Simulation summary

Compound & Space group & Case & Functional & Remark & Result \\
\hline
Al3FeLa3Si2 & P31m & Ge_Si, 1-in-6 replacement & PBEsol & - & density of states within about 0.4 eV of the Fermi energy 0.592 states/eV per atom \\
Au2NiMo & P4mm & Ag_Au (next to 8 Au and 4 Mo), 1-in-16 replacement & HSE12s & doubtful: the cells may differ in a second way, such as a distortion that only some of them made, so their differences needn't come from the stated change & density of states within about 0.4 eV of the Fermi energy 0.451 states/eV per atom \\
Ti2CaO4 & Cmcm & Pb_Ti, 1-in-12 replacement & TASK & - & density of states within about 0.4 eV of the Fermi energy 0.388 states/eV per atom \\
PdIr3La2Si4 & P-4m2 & - & optB88-vdW & - & density of states within about 0.4 eV of the Fermi energy 0.614 states/eV per atom \\
ScAg5 & P4/mmm & - & HSEsol & - & density of states within about 0.4 eV of the Fermi energy 0.339 states/eV per atom \\
In3GaS4Te2 & Cm & Cl substituting for S (site 4 of 4), 1 in 12 & HSE06 & - & density of states within about 0.4 eV of the Fermi energy 0.083 states/eV per atom \\
Al3Pd2Y & P6/mmm & neutral V_Pd, 54 atoms/cell & optB88-vdW & - & density of states within about 0.4 eV of the Fermi energy 0.434 states/eV per atom \\
Zr4Ir4Cu4AlGa3 & P-43m & - & PBEsol & - & density of states within about 0.4 eV of the Fermi energy 0.611 states/eV per atom; enthalpy of mixing ΔH_mix from the F-43m end members ZrIrCuAl and ZrIrCuGa -0.889 meV/atom \\
Sn2Ta2S7Se & P3m1 & neutral Ta_Sn (site 2 of 2), 48 atoms/cell & r²SCAN+D3(BJ) & - & density of states within about 0.4 eV of the Fermi energy 0.345 states/eV per atom \\
In3WTi4 & P4/mmm & - & SCAN+rVV10 & - & density of states within about 0.4 eV of the Fermi energy 0.705 states/eV per atom \\
Sc3GeTe2 & C2/c & Sb_Ge, 1-in-6 replacement & LDA & - & density of states within about 0.4 eV of the Fermi energy 0.464 states/eV per atom \\
Al3Ni4Hf & P4/mmm & - & PBEsol & - & density of states within about 0.4 eV of the Fermi energy 0.529 states/eV per atom \\
Al7Au3Ca & R-3c & neutral V_Ca, 44 atoms/cell & SG4 & - & density of states within about 0.4 eV of the Fermi energy 0.352 states/eV per atom \\
Mo14WNb & P4/mmm & neutral V_Mo (site 4 of 5), 32 atoms/cell & HISS & - & density of states within about 0.4 eV of the Fermi energy 0.440 states/eV per atom \\
Cu6Zn5Al & Cmmm & - & HSE12s & - & density of states within about 0.4 eV of the Fermi energy 0.190 states/eV per atom \\
WTaGeSi3 & P4mm & neutral Si_Ge, 24 atoms/cell & TM & - & density of states within about 0.4 eV of the Fermi energy 0.233 states/eV per atom \\
Sc3Cu4Si4 & C2/m & - & HSE06 & - & density of states within about 0.4 eV of the Fermi energy 0.180 states/eV per atom \\
Rh3MnLa2Sb4 & P-4m2 & neutral V_Sb (site 3 of 3), 30 atoms/cell & r2SCAN & - & density of states within about 0.4 eV of the Fermi energy 0.492 states/eV per atom; spin polarisation in the vicinity of the Fermi level 1.94 %; net spin magnetic moment per cell 13.13 μB; maximum spin magnetic moment on a single atom 4.137 μB \\
Pt7CaSr2Si2 & C2/m & - & HSEsol & - & density of states within about 0.4 eV of the Fermi energy 0.280 states/eV per atom \\
Ga2La2Mg & P4/mbm & - & TM & - & density of states within about 0.4 eV of the Fermi energy 1.077 states/eV per atom \\
Rh6LaGe4 & P-6m2 & neutral V_Ge (9-fold site), 33 atoms/cell & r2SCAN & - & density of states within about 0.4 eV of the Fermi energy 0.525 states/eV per atom \\
Pt2NiFe2V & I4mm & - & PBEsol & - & density of states within about 0.4 eV of the Fermi energy 0.845 states/eV per atom; spin polarisation in the vicinity of the Fermi level -14.71 %; maximum spin magnetic moment on a single atom 2.702 μB; enthalpy of mixing ΔH_mix from the P4/mmm end members VFe2Pt3 and VFe2Ni3 -5.229 meV/atom \\
Al2Cu3CoTi2 & Pm & In_Al (5-fold site), doped with 12.5% indium & HSE06 & - & density of states within about 0.4 eV of the Fermi energy 0.417 states/eV per atom \\
Ag11CdY6Sr12 & Amm2 & - & r²SCAN+D3(BJ)-ATM & - & density of states within about 0.4 eV of the Fermi energy 0.856 states/eV per atom \\
InPd5Ge & P4/mmm & Li_Pd (12-fold site), 1-in-20 replacement & r²SCAN+D3(BJ)-ATM+SOC & - & density of states within about 0.4 eV of the Fermi energy 0.269 states/eV per atom \\
MnCrPt6 & P4/mmm & - & HSE06 & - & density of states within about 0.4 eV of the Fermi energy 0.578 states/eV per atom; spin polarisation in the vicinity of the Fermi level 25.91 %; maximum spin magnetic moment on a single atom 4.319 μB \\
RhMg2 & P-62m & - & LDA & - & density of states within about 0.4 eV of the Fermi energy 0.346 states/eV per atom \\
Sn2In3Ni5 & Cmcm & - & PBEsol & - & density of states within about 0.4 eV of the Fermi energy 0.429 states/eV per atom; isotropic shear modulus μ (Hill approximation) 61.58 GPa; Young's modulus E in the Hill approximation 159.8 GPa; νH 0.298; speed of sound (longitudinal, polycrystalline) 4.806 km/s; polycrystalline transverse sound velocity 2.579 km/s \\
L12 Ni3Ge & Pm-3m & Ga_Ge, doped with 25% gallium & LDA & - & density of states within about 0.4 eV of the Fermi energy 0.862 states/eV per atom \\
Cr4WHf & F-43m & - & PBEsol & - & density of states within about 0.4 eV of the Fermi energy 1.076 states/eV per atom \\
Nb2CN & P-6m2 & Cl_C, 1-in-8 replacement & PBEsol & - & density of states within about 0.4 eV of the Fermi energy 0.366 states/eV per atom \\
Al3MgCa2 & R-3m & Sn_Al, 1-in-24 replacement & HSE06 & - & density of states within about 0.4 eV of the Fermi energy 0.447 states/eV per atom \\